Calculated properties

spinel MgGa2O4 (space group Fd-3m) (+1.5% biaxial strain in the (001) plane) was studied in LDA, where its D_calc equals 5.262 g/cm^3, its mean distance to the closest neighbouring atom equals 1.966 Å, its shortest Mg–neighbor distance in the first coordination shell equals 1.964 Å, its largest Mg–ligand distance in the first coordination shell equals 1.964 Å and its out-of-plane strain normal to (001) equals -1.821 %. Experimentally, unstrained MgGa2O4 (inverse spinel, Fd-3m) has a density of 5.33 g/cm³.